fluorinated m-HfO2(-111) with 18.3 F/nm², ligand transfer F* + SiF2Cl2 → Cl* + SiF3Cl, which hands Cl to a top Hf atom (originally bonded to 5 F and 3 O), 1.31 nm² cell / transition-state theory on RPBE//r2SCAN+rVV10 (remark: r2SCAN+rVV10 missed its lab check on barriers; the barrier may be largely the molecule's release from another site; the starting site has a lower form; the surface is metastable, as it has a lower form) / log10 of the rate of crossing the barrier in s⁻¹ (from the gas at 1 Torr, per free site, 150 °C): -21.2 / log10 of the rate of crossing the barrier in s⁻¹ (from the gas at 1 Torr, per free site, 250 °C): -17.1 / log10 of the rate of crossing the barrier in s⁻¹ (from the gas at 1 Torr, per free site, 350 °C): -14.3
α-cristobalite SiO2(101) slab terminated by 4.9 single Si–OH groups per nm² of surface, etch step (*O)3SiF + HF(g) → (*O)2SiF2 + *OH (HF breaking the Si-O back bond; biaxially strained by +4%), 1.76 nm² cell / transition-state theory on HSE06-D3(BJ)//r2SCAN+rVV10 with a ωB97M-V cluster correction (remark: r2SCAN+rVV10 missed its lab check on barriers; a higher saddle may lie on the way) / log10 of the rate of crossing the barrier in s⁻¹ (from the gas at 1 Torr, per free site, 250 °C): -6.4 / log10 of the rate of crossing the barrier in s⁻¹ (from the gas at 1 Torr, per free site, 600 °C): -2.8 / log10 of the rate constant of crossing the barrier in s⁻¹ (from the adsorbed state, 25 °C): -14.7 / log10 of the rate constant of crossing the barrier in s⁻¹ (from the adsorbed state, 250 °C): -3.0 / log10 of the rate constant of crossing the barrier in s⁻¹ (from the adsorbed state, 600 °C): 3.3
a-Si2N2O with coverages of 1.7 nm⁻² for NH2, 3.4 nm⁻² for OH and 3.4 nm⁻² for NH, etch step (*O)Si(OH)3 + H2O(g) → *OH + Si(OH)4(g) (H2O breaking the last Si-O back bond; once the site has reacted with 2 H2O), at the Si that starts bonded to O at 1.62, O at 1.62, O at 1.63 and O at 1.63 Å, whose 1.62 Å bond breaks, 1.18 nm² cell / transition-state theory on HSE06-D3(BJ)//r2SCAN+rVV10 (remark: r2SCAN+rVV10 missed its lab check on barriers; its edge-sharing tetrahedra may be unusually reactive; one patch of a glass that a learned potential made; one site of one small amorphous model; the surface is metastable, as it has a lower form) / log10 of the rate of crossing the barrier in s⁻¹ (from the gas at 1 Torr, per free site, 25 °C): -16.2 / log10 of the rate of crossing the barrier in s⁻¹ (from the gas at 1 Torr, per free site, 250 °C): -8.7 / log10 of the rate of crossing the barrier in s⁻¹ (from the gas at 1 Torr, per free site, 600 °C): -4.6 / log10 of the rate constant of crossing the barrier in s⁻¹ (from the adsorbed state, 25 °C): -13.6 / log10 of the rate constant of crossing the barrier in s⁻¹ (from the adsorbed state, 250 °C): -2.7 / log10 of the rate constant of crossing the barrier in s⁻¹ (from the adsorbed state, 600 °C): 3.1
clean GaAs(111)A-2×2, reaction AsH3(g) → AsH2* + H* (dissociative adsorption; AsH2 goes to the Ga atom and H to the As atom) at two bonded surface atoms (bare Ga and bare As), 1.66 nm² cell / transition-state theory on rev-vdW-DF2//r2SCAN+rVV10 (remark: r2SCAN+rVV10 missed its lab check on barriers) / log10 of the rate of crossing the barrier in s⁻¹ (from the gas at 1 Torr, per free site, 400 °C): -3.1 / log10 of the rate of crossing the barrier in s⁻¹ (from the gas at 1 Torr, per free site, 550 °C): -2.0 / log10 of the rate of crossing the barrier in s⁻¹ (from the gas at 1 Torr, per free site, 700 °C): -1.3 / log10 of the rate constant of crossing the barrier in s⁻¹ (from the adsorbed state, 400 °C): 4.8 / log10 of the rate constant of crossing the barrier in s⁻¹ (from the adsorbed state, 550 °C): 6.1 / log10 of the rate constant of crossing the barrier in s⁻¹ (from the adsorbed state, 700 °C): 7.1
(0001)-oriented LaF3 surface, ligand transfer F* + AlH(CH3)2 → H* + AlF(CH3)2, which hands H to a top La atom (originally bonded to 9 F), 1.33 nm² cell / transition-state theory on RPBE//r2SCAN+rVV10 (remark: r2SCAN+rVV10 missed its lab check on barriers; a higher saddle may lie on the way; a lower path may exist; other bonds change too; the barrier may be largely the molecule's release from another site; the products lie above the transition state; the saddle may be that of another motion) / log10 of the rate of crossing the barrier in s⁻¹ (from the gas at 1 Torr, per free site, 350 °C): -3.6 / log10 of the rate constant of crossing the barrier in s⁻¹ (from the adsorbed state, 150 °C): 0.3 / log10 of the rate constant of crossing the barrier in s⁻¹ (from the adsorbed state, 250 °C): 2.4 / log10 of the rate constant of crossing the barrier in s⁻¹ (from the adsorbed state, 350 °C): 3.9
H-saturated 3C-SiC(001) (2×1) surface, reaction CH4(g) + H* → CH3* + H2(g) (exchange with a surface group; the two bonds swap partners) at a surface Si atom, 1.52 nm² cell / transition-state theory on r2SCAN+rVV10 (remark: not checked against measurements) / log10 of the rate of crossing the barrier in s⁻¹ (from the gas at 1 Torr, per free site, 1100 °C): -8.1 / log10 of the rate of crossing the barrier in s⁻¹ (from the gas at 1 Torr, per free site, 1350 °C): -6.2 / log10 of the rate of crossing the barrier in s⁻¹ (from the gas at 1 Torr, per free site, 1600 °C): -4.8
otherwise clean (110)-oriented InP surface, reaction AsH3(g) + Cl* → AsH2* + HCl(g) (exchange with a surface group; the molecule's H atom bonds to the surface group's Cl atom, and the rest of the molecule stays on the surface) at a surface In atom, a neighbouring P bears H, 1.47 nm² cell / transition-state theory on HSE06-D3(BJ)//r2SCAN+rVV10 (remark: not checked against measurements; the barrier may be largely the molecule's release from another site; the products lie above the transition state; the saddle may be that of another motion) / log10 of the rate of crossing the barrier in s⁻¹ (from the gas at 1 Torr, per free site, 400 °C): 0.7 / log10 of the rate of crossing the barrier in s⁻¹ (from the gas at 1 Torr, per free site, 550 °C): 1.2 / log10 of the rate of crossing the barrier in s⁻¹ (from the gas at 1 Torr, per free site, 700 °C): 1.5 / log10 of the rate constant of crossing the barrier in s⁻¹ (from the adsorbed state, 400 °C): 3.8 / log10 of the rate constant of crossing the barrier in s⁻¹ (from the adsorbed state, 550 °C): 5.5 / log10 of the rate constant of crossing the barrier in s⁻¹ (from the adsorbed state, 700 °C): 6.7
H-terminated Ge(001)-(2×1) except at the reaction site, reaction PCl3(g) → PCl2* + Cl* (dissociative adsorption) at the two atoms of one dimer (bare Ge and bare Ge), 2.56 nm² cell / transition-state theory on RPBE//r2SCAN+rVV10 (remark: r2SCAN+rVV10 missed its lab check on barriers; a higher saddle may lie on the way) / log10 of the rate of crossing the barrier in s⁻¹ (from the gas at 1 Torr, per free site, 300 °C): -3.6 / log10 of the rate of crossing the barrier in s⁻¹ (from the gas at 1 Torr, per free site, 400 °C): -2.9 / log10 of the rate of crossing the barrier in s⁻¹ (from the gas at 1 Torr, per free site, 500 °C): -2.3
hydrogen-passivated silicon (111) surface, reaction Ga(CH3)3(g) + H* → Ga(CH3)2* + CH4(g) (exchange with a surface group; the two bonds swap partners) at a surface Si atom, 1.15 nm² cell / transition-state theory on RPBE//r2SCAN+rVV10 (remark: not checked against measurements) / log10 of the rate of crossing the barrier in s⁻¹ (from the gas at 1 Torr, per free site, 400 °C): -12.4 / log10 of the rate of crossing the barrier in s⁻¹ (from the gas at 1 Torr, per free site, 600 °C): -9.5 / log10 of the rate of crossing the barrier in s⁻¹ (from the gas at 1 Torr, per free site, 800 °C): -7.6 / log10 of the rate of crossing the barrier in s⁻¹ (from the gas at 1 Torr, per free site, 1000 °C): -6.3
β-ZrF4 (-111) surface, ligand transfer F* + SiCl2(CH3)2 → Cl* + SiFCl(CH3)2, which hands Cl to a top Zr atom (originally bonded to 6 F), 1.80 nm² cell / transition-state theory on r2SCAN+rVV10 (remark: this method missed its lab check on barriers; the barrier may be largely the molecule's release from another site) / log10 of the rate of crossing the barrier in s⁻¹ (from the gas at 1 Torr, per free site, 150 °C): -4.5 / log10 of the rate of crossing the barrier in s⁻¹ (from the gas at 1 Torr, per free site, 250 °C): -3.6 / log10 of the rate of crossing the barrier in s⁻¹ (from the gas at 1 Torr, per free site, 350 °C): -3.0 / log10 of the rate constant of crossing the barrier in s⁻¹ (from the adsorbed state, 150 °C): 0.0 / log10 of the rate constant of crossing the barrier in s⁻¹ (from the adsorbed state, 250 °C): 2.2 / log10 of the rate constant of crossing the barrier in s⁻¹ (from the adsorbed state, 350 °C): 3.8
clean m-WO3(001), ligand transfer O* + SO2Cl2 → O-SO2Cl* + Cl*, which hands Cl to a top W atom (originally bonded to 5 O), 1.08 nm² cell / transition-state theory on RPBE//r2SCAN+rVV10 (remark: not checked against measurements) / log10 of the rate of crossing the barrier in s⁻¹ (from the gas at 1 Torr, per free site, 150 °C): -29.1 / log10 of the rate of crossing the barrier in s⁻¹ (from the gas at 1 Torr, per free site, 250 °C): -23.4 / log10 of the rate of crossing the barrier in s⁻¹ (from the gas at 1 Torr, per free site, 350 °C): -19.6
clean GaAs(110) surface, reaction PH3(g) → PH2* + H* (dissociative adsorption; PH2 goes to the Ga atom and H to the P atom) at two bonded surface atoms (bare Ga and bare P), 1.35 nm² cell / transition-state theory on RPBE//r2SCAN+rVV10 (remark: r2SCAN+rVV10 missed its lab check on barriers) / log10 of the rate of crossing the barrier in s⁻¹ (from the gas at 1 Torr, per free site, 400 °C): -4.7 / log10 of the rate of crossing the barrier in s⁻¹ (from the gas at 1 Torr, per free site, 550 °C): -3.3 / log10 of the rate of crossing the barrier in s⁻¹ (from the gas at 1 Torr, per free site, 700 °C): -2.4
fluorinated anatase TiO2(101) at 10.3 F/nm², ligand transfer F* + AlCl(CH3)2 → CH3* + AlFCl(CH3), which hands CH3 to a top Ti atom (originally bonded to 4 O and 2 F), 1.16 nm² cell / transition-state theory on HSE06-D3(BJ)//r2SCAN+rVV10 (remark: r2SCAN+rVV10 missed its lab check on barriers; a higher saddle may lie on the way; the path was followed in a higher electronic state; the products lie above the transition state) / log10 of the rate of crossing the barrier in s⁻¹ (from the gas at 1 Torr, per free site, 150 °C): 0.9 / log10 of the rate of crossing the barrier in s⁻¹ (from the gas at 1 Torr, per free site, 250 °C): 0.5 / log10 of the rate of crossing the barrier in s⁻¹ (from the gas at 1 Torr, per free site, 350 °C): 0.3
amorphous Si3N4 with NH2 and NH surface densities of 4.3 and 4.3 nm⁻², etch step (*N)3Si(OH) + H2O(g) → (*N)2Si(OH)2 + *NH (H2O breaking the Si-N back bond), at the Si that starts bonded to O at 1.65, N at 1.73, N at 1.78 and N at 1.79 Å, whose 1.79 Å bond breaks, 1.16 nm² cell / transition-state theory on HSE06-D3(BJ)//r2SCAN+rVV10 (remark: r2SCAN+rVV10 missed its lab check on barriers; its edge-sharing tetrahedra may be unusually reactive; one patch of a glass that a learned potential made; one site of one small amorphous model; the surface is metastable, as it has a lower form) / log10 of the rate of crossing the barrier in s⁻¹ (from the gas at 1 Torr, per free site, 250 °C): -1.7 / log10 of the rate of crossing the barrier in s⁻¹ (from the gas at 1 Torr, per free site, 600 °C): -0.6 / log10 of the rate constant of crossing the barrier in s⁻¹ (from the adsorbed state, 25 °C): -4.8 / log10 of the rate constant of crossing the barrier in s⁻¹ (from the adsorbed state, 250 °C): 2.6 / log10 of the rate constant of crossing the barrier in s⁻¹ (from the adsorbed state, 600 °C): 6.5
Si0.5Ge0.5(100) with coadsorbed OH (on every dimer Si) and H (on every dimer Ge) in an alternating-side pattern along the row, etch step (*Ge)2(*GeH)Si(OH) + HF(g) → (*Ge)2SiF(OH) + *GeH2 (HF breaking the Si-Ge dimer bond), at the Si that starts bonded to O at 1.66, Ge at 2.39, Ge at 2.39 and Ge at 2.46 Å, whose 2.46 Å bond breaks, 1.22 nm² cell / transition-state theory on RPBE//r2SCAN+rVV10 (remark: r2SCAN+rVV10 missed its lab check on barriers; one random arrangement of the alloy) / log10 of the rate of crossing the barrier in s⁻¹ (from the gas at 1 Torr, per free site, 25 °C): -18.1 / log10 of the rate of crossing the barrier in s⁻¹ (from the gas at 1 Torr, per free site, 250 °C): -9.1 / log10 of the rate of crossing the barrier in s⁻¹ (from the gas at 1 Torr, per free site, 600 °C): -4.2 / log10 of the rate constant of crossing the barrier in s⁻¹ (from the adsorbed state, 25 °C): -12.7 / log10 of the rate constant of crossing the barrier in s⁻¹ (from the adsorbed state, 250 °C): -1.5 / log10 of the rate constant of crossing the barrier in s⁻¹ (from the adsorbed state, 600 °C): 4.5
fluorinated alpha-Al2O3(0001), 15.3 F/nm², ligand transfer F* + SiCl4 → Cl* + SiFCl3, which hands Cl to a top Al atom (originally bonded to 3 O and 3 F; already with 2 Cl in place of as many F), 1.37 nm² cell / transition-state theory on RPBE//r2SCAN+rVV10 (remark: r2SCAN+rVV10 missed its lab check on barriers; a higher saddle may lie on the way; a lower path may exist; a surface atom is also pulled from its site) / log10 of the rate of crossing the barrier in s⁻¹ (from the gas at 1 Torr, per free site, 150 °C): -24.3 / log10 of the rate of crossing the barrier in s⁻¹ (from the gas at 1 Torr, per free site, 250 °C): -19.1 / log10 of the rate of crossing the barrier in s⁻¹ (from the gas at 1 Torr, per free site, 350 °C): -15.5
(100)-oriented HfF4 surface, ligand transfer F* + SiCl4 → Cl* + SiFCl3, which hands Cl to a top Hf atom (originally bonded to 6 F; already with 2 Cl in place of as many F), 1.52 nm² cell / transition-state theory on rev-vdW-DF2//r2SCAN+rVV10 (remark: r2SCAN+rVV10 missed its lab check on barriers) / log10 of the rate of crossing the barrier in s⁻¹ (from the gas at 1 Torr, per free site, 150 °C): -14.4 / log10 of the rate of crossing the barrier in s⁻¹ (from the gas at 1 Torr, per free site, 250 °C): -11.6 / log10 of the rate of crossing the barrier in s⁻¹ (from the gas at 1 Torr, per free site, 350 °C): -9.7 / log10 of the rate constant of crossing the barrier in s⁻¹ (from the adsorbed state, 150 °C): -6.2 / log10 of the rate constant of crossing the barrier in s⁻¹ (from the adsorbed state, 250 °C): -3.0 / log10 of the rate constant of crossing the barrier in s⁻¹ (from the adsorbed state, 350 °C): -0.8
H-covered InN(0001), reaction GeH4(g) + H* → GeH3* + H2(g) (exchange with a surface group; the molecule's H atom bonds to the surface group's H atom, and the rest of the molecule stays on the surface) at a surface In atom, H on three top atoms in four, 1.30 nm² cell / transition-state theory on ωB97M-V//r2SCAN+rVV10 (remark: not checked against measurements) / log10 of the rate of crossing the barrier in s⁻¹ (from the gas at 1 Torr, per free site, 400 °C): -1.1 / log10 of the rate of crossing the barrier in s⁻¹ (from the gas at 1 Torr, per free site, 550 °C): -0.2 / log10 of the rate of crossing the barrier in s⁻¹ (from the gas at 1 Torr, per free site, 700 °C): 0.4 / log10 of the rate constant of crossing the barrier in s⁻¹ (from the adsorbed state, 400 °C): 3.5 / log10 of the rate constant of crossing the barrier in s⁻¹ (from the adsorbed state, 550 °C): 5.0 / log10 of the rate constant of crossing the barrier in s⁻¹ (from the adsorbed state, 700 °C): 6.0
clean GaP(001)-(2×4), heterodimer-terminated, reaction H2S(g) → SH* + H* (dissociative adsorption; SH goes to the Ga atom and H to the P atom) at the two atoms of one dimer (bare Ga and bare P), 2.36 nm² cell / transition-state theory on r2SCAN+rVV10 (remark: this method missed its lab check on barriers) / log10 of the rate of crossing the barrier in s⁻¹ (from the gas at 1 Torr, per free site, 400 °C): 4.8 / log10 of the rate of crossing the barrier in s⁻¹ (from the gas at 1 Torr, per free site, 550 °C): 4.4 / log10 of the rate of crossing the barrier in s⁻¹ (from the gas at 1 Torr, per free site, 700 °C): 4.2 / log10 of the rate constant of crossing the barrier in s⁻¹ (from the adsorbed state, 400 °C): 10.7 / log10 of the rate constant of crossing the barrier in s⁻¹ (from the adsorbed state, 550 °C): 11.0 / log10 of the rate constant of crossing the barrier in s⁻¹ (from the adsorbed state, 700 °C): 11.2
pristine (111) facet of bixbyite-phase In2O3, etch step CF3I(g) → CF3 (on 1 O) + I (on 3 In) (CF3I breaking its C-I bond), 1.78 nm² cell / transition-state theory on RPBE//r2SCAN+rVV10 (remark: not checked against measurements) / log10 of the rate of crossing the barrier in s⁻¹ (from the gas at 1 Torr, per free site, 25 °C): -24.2 / log10 of the rate of crossing the barrier in s⁻¹ (from the gas at 1 Torr, per free site, 250 °C): -13.2 / log10 of the rate of crossing the barrier in s⁻¹ (from the gas at 1 Torr, per free site, 600 °C): -7.2
clean InAs(110) surface, reaction GeH4(g) → GeH3* + H* (dissociative adsorption; GeH3 goes to the In atom and H to the As atom) at two bonded surface atoms (bare In and bare As), 1.57 nm² cell / transition-state theory on r2SCAN+rVV10 (remark: this method missed its lab check on barriers) / log10 of the rate of crossing the barrier in s⁻¹ (from the gas at 1 Torr, per free site, 400 °C): -3.3 / log10 of the rate of crossing the barrier in s⁻¹ (from the gas at 1 Torr, per free site, 550 °C): -2.0 / log10 of the rate of crossing the barrier in s⁻¹ (from the gas at 1 Torr, per free site, 700 °C): -1.0 / log10 of the rate constant of crossing the barrier in s⁻¹ (from the adsorbed state, 400 °C): 3.6 / log10 of the rate constant of crossing the barrier in s⁻¹ (from the adsorbed state, 550 °C): 5.2 / log10 of the rate constant of crossing the barrier in s⁻¹ (from the adsorbed state, 700 °C): 6.4
clean AlSb(110) surface, reaction H2O(g) → OH* + H* (dissociative adsorption; OH goes to the Al atom and H to the Sb atom) at two bonded surface atoms (bare Al and bare Sb), 1.61 nm² cell / transition-state theory on rev-vdW-DF2//r2SCAN+rVV10 (remark: r2SCAN+rVV10 missed its lab check on barriers) / log10 of the rate of crossing the barrier in s⁻¹ (from the gas at 1 Torr, per free site, 400 °C): 3.6 / log10 of the rate of crossing the barrier in s⁻¹ (from the gas at 1 Torr, per free site, 550 °C): 3.4 / log10 of the rate of crossing the barrier in s⁻¹ (from the gas at 1 Torr, per free site, 700 °C): 3.4 / log10 of the rate constant of crossing the barrier in s⁻¹ (from the adsorbed state, 400 °C): 6.7 / log10 of the rate constant of crossing the barrier in s⁻¹ (from the adsorbed state, 550 °C): 7.9 / log10 of the rate constant of crossing the barrier in s⁻¹ (from the adsorbed state, 700 °C): 8.7
otherwise H-covered diamond(110), reaction H(g) + NH2* → NH* + H2(g) (abstraction by a radical) at a surface C atom, a neighbouring C bears H, 1.07 nm² cell / transition-state theory on HSE06-D3(BJ)//r2SCAN+rVV10 with a ωB97M-V cluster correction (remark: r2SCAN+rVV10 missed its lab check on barriers) / log10 of the rate of crossing the barrier in s⁻¹ (from the gas at 1 Torr, per free site, 700 °C): 3.2 / log10 of the rate of crossing the barrier in s⁻¹ (from the gas at 1 Torr, per free site, 900 °C): 3.4 / log10 of the rate of crossing the barrier in s⁻¹ (from the gas at 1 Torr, per free site, 1100 °C): 3.6
hydroxylated monoclinic ZrO2(001), with 7.5 bridging OH per nm², reaction O-H* + WF6 → O-WF5* + HF (first ligand exchange), 1.07 nm² cell / transition-state theory on rev-vdW-DF2//r2SCAN+rVV10 (remark: r2SCAN+rVV10 missed its lab check on barriers) / log10 of the rate of crossing the barrier in s⁻¹ (from the gas at 1 Torr, per free site, 200 °C): 2.7 / log10 of the rate of crossing the barrier in s⁻¹ (from the gas at 1 Torr, per free site, 300 °C): 2.2 / log10 of the rate of crossing the barrier in s⁻¹ (from the gas at 1 Torr, per free site, 400 °C): 1.9 / log10 of the rate constant of crossing the barrier in s⁻¹ (from the adsorbed state, 100 °C): 2.0 / log10 of the rate constant of crossing the barrier in s⁻¹ (from the adsorbed state, 200 °C): 4.2 / log10 of the rate constant of crossing the barrier in s⁻¹ (from the adsorbed state, 300 °C): 5.6